First-principles data

When Y on Al's site next to interstitial N in wurtzite AlN (P63mc) (charge +2, spin 1/2, about C1 symmetry, nucleus: N with 4 Al at 1.82 to 1.91 Å, 3.33 Å from the atom with the most spin) is calculated with DD-PBE0 on HSE06 geometries, the isotropic hyperfine parameter A_iso of ¹⁴N is 5.31 MHz, the ¹⁴N dipolar HFCC A_dip (A∥ = A_iso + 2A_dip) is 1.62 MHz, the ¹⁴N nuclear quadrupole coupling constant is -0.43 MHz and the Voronoi spin population of the atom is 0.028 electrons.

When a nearest-neighbor Cd_Ga–Gaᵢ pair in GaN (gallium nitride) (charge +1, spin 1/2, about Cs symmetry, nucleus: N with 4 Ga at 1.94 to 1.95 Å, 5.01 Å from the atom with the most spin, mean of 2 alike) is calculated with PBEsol on HSE06 geometries (remark: this charge is never the stable one), the isotropic hyperfine parameter A_iso of ¹⁴N is 5.89 MHz, the ¹⁴N dipolar HFCC A_dip (A∥ = A_iso + 2A_dip) is 0.46 MHz, the ¹⁴N nuclear quadrupole coupling constant is 0.21 MHz and the Voronoi spin population of the atom is 0.011 electrons.

We ran HSE06 on a nearest-neighbor S_N–Hᵢ pair in cubic boron nitride (charge +1, spin 1/2, about Cs symmetry, nucleus: N with 4 B at 1.53 to 1.57 Å, 3.6 Å from the atom with the most spin, mean of 2 alike) (remark: this charge is never the stable one) and found that its isotropic hyperfine parameter A_iso of ¹⁴N is 7.25 MHz, its ¹⁴N dipolar HFCC A_dip (A∥ = A_iso + 2A_dip) is 0.52 MHz, its ¹⁴N nuclear quadrupole coupling constant is -0.28 MHz, its EFG asymmetry parameter η is 0.30, its Voronoi spin population of the atom is 0.010 electrons and its local s-channel spin population (PAW-sphere projection) is 0.002 electrons.